DFT results

| Crystal | System | Theory | Remark | Reaction energy (electronic) [eV] | Gibbs reaction energy at 200 °C, all gases at 1 bar each [eV] | Gibbs reaction energy at 300 °C, all gases at 1 bar each [eV] | Gibbs reaction energy at 400 °C, all gases at 1 bar each [eV] |
|---|---|---|---|---|---|---|---|
| reaction Mo(PhMe)2(g) + 14 O2(g) → Mo(s) + 14 CO2(g) + 8 H2(g) | - | rev-vdW-DF2 | this method missed its lab check, putting depositions too far uphill | -55.26 | -60.04 | -60.83 | -61.64 |
| reaction Rh(C2H4)2(acac)(g) + 2 (CH3)3CNH2(g) → Rh(s) + 2 CH2CNH(g) + 2 CH2CO(g) + 9/2 C2H6(g) | acac: acetylacetonate | optB88-vdW//rev-vdW-DF2 | this method missed its lab check, putting depositions too far uphill | 4.19 | -0.71 | -1.61 | -2.50 |
| reaction Ir(acac)3(g) + 69/2 H2O2(g) → Ir(s) + 15 CO2(g) + 45 H2O(g) | acac: acetylacetonate | rev-vdW-DF2 | this method missed its lab check, putting depositions too far uphill | -106.23 | -123.19 | -126.52 | -129.77 |
| reaction RuCp2(g) + 20 O3(g) → Ru(s) + 10 CO2(g) + 5 H2(g) + 20 O2(g) | - | RPBE//rev-vdW-DF2 | this method missed its lab check, putting depositions too far uphill | -69.62 | -79.29 | -81.22 | -83.11 |
| reaction 3 IrCl(CO)3(g) + 13 SiH2I2(g) → Ir3Si5(s) + 13/2 SiI4(g) + 3/2 SiCl2(g) + 9 CO(g) + 13 H2(g) | - | optB88-vdW//rev-vdW-DF2 | this method missed its lab check, putting depositions too far uphill | 0.33 | -7.45 | -8.88 | -10.32 |
| reaction Cu(P(CH3)3)Cp(g) + 3 AlH3(N(CH3)3)(g) → CuAl2(s) + AlCp(g) + 3 N(CH3)3(g) + P(CH3)3(g) + 9/2 H2(g) | - | rev-vdW-DF2 | this method missed its lab check, putting depositions too far uphill | -0.07 | -3.48 | -4.13 | -4.79 |